{"compound": "Cu2MnSn", "space_group": "Fm-3m", "system": "parallel spin alignment", "method": "PBEsol", "net spin moment [μB per atom]": 0.94, "observed": "Cu2MnSn (Heusler, Fm-3m): saturation moment per atom = 1.03 μB (0 K)"}
{"compound": "BaS4Se2Ta2", "space_group": "Cm", "system": "at a pressure of 0.5 GPa", "method": "HSE06", "calculated direct band gap [eV]": 1.840, "hole effective mass (harmonic mean over directions) [m₀]": 0.515}
{"compound": "Mo3Ta4", "space_group": "C2/m", "system": "(001) plane strained biaxially by -0.5%", "method": "EAM (force field)", "ΔE vs. the undeformed cell [meV per atom]": 0.829, "average in-plane normal stress (+ tensile, − compressive) [GPa]": -1.577}
{"compound": "CSe2", "space_group": "P4_2/mnm", "system": "at a pressure of 1.5 GPa", "method": "r2SCAN+D3(BJ)", "unit cell dimension a [angstrom]": 5.202, "c [angstrom]": 5.779, "density [g/cm^3]": 3.609, "average nearest-neighbor distance [angstrom]": 1.686, "average Se-site bond length (first coordination sphere) [angstrom]": 1.686}
{"compound": "BiSbTi2", "space_group": "R-3m", "method": "HSE06", "remark": "without LO-TO splitting", "highest optical phonon frequency at Γ [cm-1]": 246}
{"compound": "Al4IrPt3Sr2", "space_group": "P-4m2", "method": "PBEsol", "compression modulus [GPa]": 112}
{"compound": "AgCrPd2", "space_group": "P4/mmm", "method": "PET-OMat-S (machine-learned potential)", "remark": "without LO-TO splitting", "highest optical phonon frequency at Γ [cm-1]": 203}
{"compound": "Al2NZr", "space_group": "Cmmm", "method": "MS-B86bl", "volume [A^3/atom]": 14.1}
{"compound": "HfPdSi4Zr2", "space_group": "Pm", "system": "[100] axis strained uniaxially by +1.2%", "method": "r2SCAN", "electronic DOS in a window of about ±0.2 eV centered on the Fermi energy [states/eV per atom]": 0.463, "ΔE vs. the undeformed cell [meV per atom]": 1.008, "uniaxial stress (+ tensile, − compressive) [GPa]": 0.748}
{"compound": "CoGe2Ta2", "space_group": "C2/m", "method": "r2SCAN", "volume [A^3/atom]": 14.9}
{"compound": "CoCu2GaSc4", "space_group": "R-3m", "system": "(10-10) plane strained biaxially by -2.4%", "method": "PBEsol+DMFT", "calculated band gap [eV]": 0.00}
{"compound": "Pd8Pt", "space_group": "I4/mmm", "method": "PET-OMAD-S (machine-learned potential)", "volume [A^3/atom]": 14.6}
{"compound": "AlBaCuLuO5", "space_group": "P4mm", "method": "PBEsol", "spectral reflectance at 589 nm [%]": 8.984, "real refractive index (589 nm)": 1.837, "extinction coefficient at 589 nm": 0.157, "real refractive index (193 nm)": 2.437, "extinction coefficient at 193 nm": 0.655}
{"compound": "Sr3In2O6", "space_group": "I4/mmm", "system": "+0.75% biaxial strain in the (001) plane", "method": "r2SCAN", "unit cell dimension a [angstrom]": 4.157, "c [angstrom]": 20.33, "density [g/cm^3]": 5.562, "average nearest-neighbor distance [angstrom]": 2.190, "shortest O nearest-neighbour distance [angstrom]": 2.066, "first-shell O bond distance (max.) [angstrom]": 2.115}
{"compound": "Al4PtRu3", "space_group": "R-3m", "system": "(0001) plane strained biaxially by -0.75%", "method": "r2SCAN", "electronic DOS in a window of about ±0.2 eV centered on the Fermi energy [states/eV per atom]": 0.296, "ΔE vs. the undeformed cell [meV per atom]": 2.174, "average in-plane normal stress (+ tensile, − compressive) [GPa]": -3.391}
{"compound": "ScAlO3", "space_group": "P63/mmc", "method": "WC", "electron effective mass m* [m₀]": 0.74}
{"compound": "Co5Si3", "space_group": "Cmmm", "system": "cell parameters taken from Co5Ge3", "method": "PBEsol", "calculated band gap [eV]": 0.00}
{"compound": "CoGeLaN", "space_group": "P4/nmm", "method": "PBEsol", "volume [A^3/atom]": 15.5}
{"compound": "Ag2PbSnTe4", "space_group": "Fmm2", "method": "PBEsol", "density [g/cm^3]": 6.185, "average nearest-neighbor distance [angstrom]": 2.805, "unit cell dimension a [angstrom]": 9.553, "lattice constant b [angstrom]": 9.591, "c [angstrom]": 12.33, "mean bond length between the Pb site and its 4 nearest neighbours [angstrom]": 3.133}
{"compound": "Ag2SSeTl2", "space_group": "I-4m2", "method": "HSE06", "remark": "doubtful: it includes the strain energy of another functional's geometry", "total-energy difference E − E(ordered P4mm) [meV per atom]": -2.042}
{"compound": "Co6FeGa3", "space_group": "P2_1/m", "system": "[100] axis strained uniaxially by +1.5%", "method": "HSE06", "calculated band gap [eV]": 0.00}
{"compound": "As5BGa2In2", "space_group": "I-4m2", "method": "HSE12", "calculated band gap [eV]": 0.88}
{"compound": "Ga3Se2Te", "space_group": "C2/m", "method": "HSE06+D3", "calculated direct band gap [eV]": 2.019}
{"compound": "In4S5Sc2Te3", "space_group": "Pm", "system": "[100]–[010] shear strain: +2.25%", "method": "rev-vdW-DF2", "electronic DOS in a window of about ±0.4 eV centered on the Fermi energy [states/eV per atom]": 0.332, "ΔE vs. the undeformed cell [meV per atom]": 0.825, "shear stress [GPa]": 0.423}
{"compound": "MgMnH6", "space_group": "P312", "method": "PBEsol", "remark": "not the ground state", "formation energy per atom [eV/atom]": 0.17}
{"compound": "BiInTa6", "space_group": "Pm-3", "method": "PBEsol", "formation energy per atom [eV/atom]": 0.15}
{"compound": "ZrS2", "space_group": "Fd-3m", "method": "r2SCAN", "formation energy per atom [eV/atom]": -1.80, "observed": "ZrS2 (hexagonal, P-3m1): formation enthalpy = -577.4 kJ/mol (298 K)"}
{"compound": "P2Sr", "space_group": "P2_1/m", "method": "PET-OMAD-S (machine-learned potential)", "volume [A^3/atom]": 21.9}
{"compound": "BrF2NaSn", "space_group": "P2_1/m", "system": "cell parameters taken from NaSnF2Cl", "method": "MS2", "calculated band gap [eV]": 3.21}
{"compound": "AlBGa2P3Sb", "space_group": "P3m1", "method": "r2SCAN-L", "electronic DOS in a window of about ±0.2 eV centered on the Fermi energy [states/eV per atom]": 0.131}
{"compound": "CoNiSi4", "space_group": "Pmmn", "system": "(100) plane strained biaxially by +1.5%", "method": "r2SCAN", "volume [A^3/atom]": 12.9}
{"compound": "Co4Ga3Sn", "space_group": "P4/mmm", "system": "[100] axis strained uniaxially by +1.5%", "method": "r2SCAN", "c [angstrom]": 12.02, "density [g/cm^3]": 9.413, "average nearest-neighbor distance [angstrom]": 2.500, "shortest Sn nearest-neighbour distance [angstrom]": 2.694, "first-shell Sn bond distance (max.) [angstrom]": 3.172, "mean transverse strain ε_trans [%]": -0.487}